Computed values

tetragonal ordered AlAs₀.₅P₀.₅ (space group #115)
functional: GGA-PBEsol
lattice constant a: 3.946 Å
lattice constant c: 5.563 Å

monoclinic As4 B1 In3 (space group #6)
functional: GGA-PBE
lattice constant a: 6.801 Å
lattice constant b: 4.099 Å
lattice constant c: 7.209 Å
β of the conventional cell: 90.12 °